Computed values

AuSb₂Sn (I-42d) | HSE | density of electronic states g(E) within roughly 0.4 eV on either side of the Fermi level: 0.395 states/eV per atom
Mg₂SiO₄ (magnesium orthosilicate) (Cmc2₁), Cu substitutional on Mg (4-fold site), substitution level 1/20 | PBEsol+U | M_tot per cell: 1 Bohr magnetons | largest atomic spin magnetic moment: 0.701 Bohr magnetons
Cu₂Si₂Y (Fmmm) | MACE-MPA-0 (machine-learned potential) | atomic volume: 16.0 A^3/atom
AlMn₆V₅ (Immm), neutral vacancy on the vanadium sublattice (site 1 of 3), 24-site supercell, all Δμ = 0 relative to the elemental phases | PET-OMat-S (machine-learned potential) | defect formation enthalpy ΔH_f: 3.55 eV
Ni₅Si (Cmmm) | PET-OMat-S (machine-learned potential) | formation energy per atom: -0.28 eV per atom
PbBi2S4 (R-3m) | rVV10 | compression modulus: 41 GPa; vs experiment: PbBi2S4 (galenobismutite, Pnma): bulk modulus 51 GPa (single crystal, third-order Birch-Murnaghan fit to 20.9 GPa, X-ray diffraction under pressure)
CV₃Zr₃ (Fd-3m), B substitutional on C, substitution level 1/4 | r²SCAN | cell length a: 12.26 Å | ⟨d⟩ from the doped site to its 6 NNs: 2.387 Å | change in average atomic volume: 1.012 %
ZnS (zinc sulfide) (Cm), Ge substitutional on S (site 4 of 5), substitution level 1/20 | HSE (remark: doubtful) | calculated largest E_g near the Fermi energy: 1.160 eV | M_tot per cell: 0.500 Bohr magnetons | largest atomic spin magnetic moment: 0.154 Bohr magnetons; vs experiment: undoped ZnS (phase not stated): band gap 3.68 eV (300 K)
TiAl2 (C2/m), Cd substituting for Ti, 1 in 18 | PET-OMat-S (machine-learned potential) | substitution energy E_sub: 2.23 eV
Pd3S2 (R32) | optB88-vdW (remark: doubtful: it includes the strain energy of another functional's geometry) | formation energy per atom: -0.29 eV per atom
Cu₂La₂O₅ (Pbam), Zn substitutional on Cu, substitution level 1/8 | r2SCAN+SOC | density of electronic states g(E) within roughly 0.4 eV on either side of the Fermi level: 0.226 states/eV per atom
C₃NTi₃V (R3m), (11-20) face, 6.0 Å thick | HSE | calculated E_gap: 0.00 eV
Sr2VN3 (C2/c), (001) surface, 18.3 Å film | HISS+SOC | ionisation energy: 4.74 eV
MoSnW (I4/mmm), neutral vacancy on the W sublattice, 30-site supercell, all Δμ = 0 relative to the elemental phases | PET-OMat-S (machine-learned potential) | defect formation enthalpy ΔH_f: 3.36 eV
Ag3PS4 (Pmn21), I substituting for S (site 2 of 3), 1 in 16 | TASK | M_tot per cell: 0.998 Bohr magnetons | largest atomic spin magnetic moment: 0.238 Bohr magnetons
Sc5SiSeS3 (Cm) | PET-MAD-S 1.6 (machine-learned potential) | VRH shear modulus G: 60.80 GPa | Hill Young's modulus E_H: 148.0 GPa | ΔE_mix vs. I4/m Sc₅SiSe₄ and I4/m Sc₅SiS₄: 7.676 meV/atom | Poisson's ratio (Voigt–Reuss–Hill average): 0.217 | polycrystalline longitudinal sound velocity: 6.688 km/s | polycrystalline transverse sound velocity: 4.019 km/s
Cu₂S₅Sr₂U (C2/m), (010) face, 7.8 Å thick | HSEsol | ionisation energy: 4.53 eV
CSeTiZr (P6₃mc), neutral vacancy on the C sublattice, 32 atoms per supercell | r²SCAN | density of electronic states g(E) within roughly 0.4 eV on either side of the Fermi level: 0.420 states/eV per atom
Cu₃Pt (Pm-3m), Rh substitutional on Pt, substitution level 1/8 | vdW-DF2 (remark: doubtful: it includes the strain energy of another functional's geometry) | substitution energy E_sub: 0.70 eV
Al₅Cu (P4/mmm), Zn substitutional on Al (site 1 of 3), substitution level 1/20 | PET-OMAD-S (machine-learned potential) | substitution energy E_sub: 0.09 eV
AlFeRu₂ (R-3m), Co substitutional on Fe, substitution level 1/8 | PBEsol+DMFT | largest long-lived d-shell local moment in the paramagnetic state: 2.503 Bohr magnetons | largest instantaneous d-shell magnetic moment: 2.765 Bohr magnetons
N₅Sc₄Ta (Immm) | GGA-PBEsol | formation energy per atom: -1.99 eV per atom
AlCuNb (I4mm) | GGA-PBEsol | atomic volume: 14.5 A^3/atom
Ga₄V₂Zr (I4/mmm), (101) face, 12.0 Å thick | HSE12s | density of electronic states g(E) within roughly 0.2 eV on either side of the Fermi level: 0.362 states/eV per atom
Ge₇Si₅ (Pm), neutral vacancy on the Si sublattice (site 4 of 5), germanium-rich, 24 atoms/cell | r²SCAN | defect formation enthalpy ΔH_f: 2.66 eV
BaCuO₇Si₂Sr (P2₁) | GGA-PBEsol (remark: doubtful) | effective mass of electrons: 1.48 m_e
CaIn₄Rh (Pmma), Sn substitutional on In (next to 2 Ca, 8 In and 2 Rh), substitution level 1/16 | r²SCAN (remark: doubtful) | substitution energy E_sub: 0.12 eV
LiZnCl3 (Cmc21) | rVV10 | effective mass of electrons: 0.45 m_e
ordered AlP₀.₄As₀.₂Sb₀.₄ (Imm2), neutral As on the P site, 70-site supercell, all Δμ = 0 relative to the elemental phases | r²SCAN | defect formation enthalpy ΔH_f: 0.13 eV
F₆K₂NaSc (I4/m), (100) face, 11.9 Å thick | r2SCAN+D3(BJ) | conduction band minimum below the vacuum level: 1.48 eV
CaCu₆Y₂ (P6/mmm), (10-10) face, 12.5 Å thick | HSE (remark: doubtful) | density of electronic states g(E) within roughly 0.2 eV on either side of the Fermi level: 0.476 states/eV per atom
Zr8Al4CN3 (P-3m1) | GGA-PBEsol | density of electronic states g(E) within roughly 0.4 eV on either side of the Fermi level: 0.378 states/eV per atom